Simulation summary

compound & space group & system & functional & magnetic ordering temperature from HSE06 energy mapping [K] \\
\hline
BaAg2MnV2O8 & P-3, no. 147 & transition: either & HSE06 fit to orders, Monte Carlo & 2.0 \\